{"compound": "rhombohedral In₃Se₂Cl₅", "space_group": "#146", "method": "r²SCAN+rVV10", "total magnetic moment per atom [μB/atom]": 0.0}
{"compound": "monoclinic Be(BF₄)F", "space_group": "#9", "method": "r²SCAN+rVV10", "total magnetic moment per atom [μB/atom]": 0.0}
{"compound": "rhombohedral NH₄GeF₃", "space_group": "#160", "method": "r2SCAN", "total magnetic moment per atom [μB/atom]": 0.0}
{"compound": "HoCuAl2", "space_group": "Cmcm", "method": "PBEsol", "remark": "4f moments left out", "total magnetic moment per atom [μB/atom]": 0.0}